According to GGA-PBEsol, an Y atom occupying a Sr lattice site (Y$_{\mathrm{Sr}}$) (12-fold site) in orthorhombic Sr$_2$Mg$_5$Si$_3$ [Cmm2] (1 in 6) has a D(E) averaged from about 0.4 eV below to about 0.4 eV above E$_F$ of 0.366 states/eV per atom.
At the rev-vdW-DF2 level, a neutral Pt-on-Ge antisite in NbPtGe [P-6m2] (36-atom cell) shows a D(E) averaged from about 0.4 eV below to about 0.4 eV above E$_F$ of 0.648 states/eV per atom.
At the BEEF-vdW level, a neutral N vacancy (site 1 of 4) in In5AlN4As2 [P3m1] (36-atom cell) shows a D(E) averaged from about 0.4 eV below to about 0.4 eV above E$_F$ of 0.215 states/eV per atom.
According to r2SCAN+rVV10, a Ga atom occupying a Bi lattice site (Ga$_{\mathrm{Bi}}$) (site 2 of 2) in rhombohedral Bi$_3$Se$_4$ [R-3m] (1 in 12) has a D(E) averaged from about 0.4 eV below to about 0.4 eV above E$_F$ of 0.290 states/eV per atom.
According to GGA-PBEsol, neutral antisite Ga on the Mg sublattice (Ga$_{\mathrm{Mg}}$) in tetragonal Mg$_2$AgGa$_8$ [P4/mmm] (33-atom cell) has a D(E) averaged from about 0.4 eV below to about 0.4 eV above E$_F$ of 0.379 states/eV per atom.
At the GGA-PBEsol level, Ca6Zn5Sn [Immm] shows a D(E) averaged from about 0.4 eV below to about 0.4 eV above E$_F$ of 0.568 states/eV per atom, a modulus of rigidity (Hill average) of 23.63 GPa, an E$_{Hill}$ of 58.76 GPa, a ν$_{VRH}$ of 0.243, a longitudinal sound speed in the polycrystalline material of 4.216 km/s and a speed of sound (shear waves, polycrystal) of 2.455 km/s.
At the r²SCAN level, a P atom occupying an As lattice site (P$_{\mathrm{As}}$) (9-fold site) in hexagonal CaPd$_6$As$_4$ [P-6m2] (1 in 12) shows a D(E) averaged from about 0.4 eV below to about 0.4 eV above E$_F$ of 0.504 states/eV per atom.
According to GGA-PBEsol, neutral antisite Fe on the Ga sublattice (Fe$_{\mathrm{Ga}}$) (next to 5 Fe, 5 Ga and 2 Sc) in orthorhombic ScFe$_5$Ga$_7$ [Imm2] (26-atom cell) (remark: doubtful: it relaxed to a cell whose proportions differ from the given one's by over 8%) has a D(E) averaged from about 0.4 eV below to about 0.4 eV above E$_F$ of 0.632 states/eV per atom, a spin polarization P close to the Fermi level of -16.22 %, a total magnetic moment per cell of 18.82 μ_B and a highest spin magnetic moment among all atomic sites of 2.212 μ_B.
At the r²SCAN level, trigonal Al$_4$N$_3$P [P3m1] shows a D(E) averaged from about 0.4 eV below to about 0.4 eV above E$_F$ of 0.037 states/eV per atom.
According to MGGAC, a neutral H interstitial in RuRh2 [P-3m1] (27-atom cell) has a D(E) averaged from about 0.4 eV below to about 0.4 eV above E$_F$ of 1.054 states/eV per atom.
According to vdW-DF, a neutral vacancy on the Nb sublattice (V$_{\mathrm{Nb}}$) in monoclinic LaNb$_2$Ni$_9$ [C2/m] (36-atom cell) has a D(E) averaged from about 0.4 eV below to about 0.4 eV above E$_F$ of 1.111 states/eV per atom.
According to GGA-PBEsol, monoclinic WNi$_2$Pt$_4$Cu$_5$ [Cm] has a D(E) averaged from about 0.4 eV below to about 0.4 eV above E$_F$ of 0.559 states/eV per atom and an energy relative to the composition-weighted average of WPt$_6$Cu$_5$ and WNi$_6$Cu$_5$ in their Cmmm forms of -6.409 meV/atom.
According to LDA, a Si atom occupying a Sb lattice site (Si$_{\mathrm{Sb}}$) (next to 4 Sb and 6 Zr) in tetragonal Zr$_3$Sb$_4$ [I4/mmm] (12.5% Si) has a D(E) averaged from about 0.4 eV below to about 0.4 eV above E$_F$ of 0.560 states/eV per atom.
At the vdW-DF2 level, orthorhombic WMoRhCo$_5$ [Amm2] shows a D(E) averaged from about 0.4 eV below to about 0.4 eV above E$_F$ of 0.860 states/eV per atom, a spin polarization P close to the Fermi level of -2.28 % and a highest spin magnetic moment among all atomic sites of 0.428 μ_B.
At the r²SCAN level, monoclinic Zr$_3$Ti$_5$Si$_8$ [Pm] shows a D(E) averaged from about 0.4 eV below to about 0.4 eV above E$_F$ of 0.351 states/eV per atom.
At the r2SCAN-L level, monoclinic SrIr$_5$Zn$_7$ [C2] shows a D(E) averaged from about 0.4 eV below to about 0.4 eV above E$_F$ of 0.558 states/eV per atom.
According to SOGGA, neutral antisite Mo on the Ta sublattice (Mo$_{\mathrm{Ta}}$) in tetragonal TaMo$_4$ [I4/mmm] (25-atom cell) has a D(E) averaged from about 0.4 eV below to about 0.4 eV above E$_F$ of 0.531 states/eV per atom.
According to r²SCAN, a Sb atom occupying an Al lattice site (Sb$_{\mathrm{Al}}$) (next to 7 Al and 5 Mn) in gamma2-Mn$_5$Al$_8$ [R3m] (1 in 16) has a D(E) averaged from about 0.4 eV below to about 0.4 eV above E$_F$ of 0.506 states/eV per atom, a spin polarization P close to the Fermi level of -23.15 %, a total magnetic moment per cell of 29.01 μ_B and a highest spin magnetic moment among all atomic sites of 3.314 μ_B.
According to r²SCAN, a Pb atom occupying a Ni lattice site (Pb$_{\mathrm{Ni}}$) in B20 NiSi (25% Pb) has a D(E) averaged from about 0.4 eV below to about 0.4 eV above E$_F$ of 0.484 states/eV per atom.
At the GGA-PBEsol level, a Ga atom occupying an Al lattice site (Ga$_{\mathrm{Al}}$) (11-fold site) in monoclinic CrPt$_2$Al$_4$ [C2/m] (1 in 24) shows a D(E) averaged from about 0.4 eV below to about 0.4 eV above E$_F$ of 0.237 states/eV per atom, a total magnetic moment per cell of 0.019 μ_B and a highest spin magnetic moment among all atomic sites of 2.834 μ_B.
At the HISS level, Ca2Pt7ZnP3 [I-4m2] shows a D(E) averaged from about 0.4 eV below to about 0.4 eV above E$_F$ of 0.219 states/eV per atom.
At the r²SCAN level, Ni substituting for Pt (site 3 of 3) in Sr2CaPt4Ga3 [C222] (1 in 12) shows a D(E) averaged from about 0.4 eV below to about 0.4 eV above E$_F$ of 0.474 states/eV per atom.
According to GGA-PBEsol, monoclinic Mg$_4$Ce$_2$PtNi [Pm] (remark: doubtful: the average over energy may be far from the value at the Fermi level itself, and can even change the other way) has a D(E) averaged from about 0.4 eV below to about 0.4 eV above E$_F$ of 2.649 states/eV per atom and a spin polarization P close to the Fermi level of 39.74 %.
At the r2SCAN+SOC level, a neutral C vacancy in V2W3CN4 [P3m1] (40-atom cell) (remark: doubtful: the average over energy may be far from the value at the Fermi level itself, and can even change the other way) shows a D(E) averaged from about 0.4 eV below to about 0.4 eV above E$_F$ of 0.435 states/eV per atom.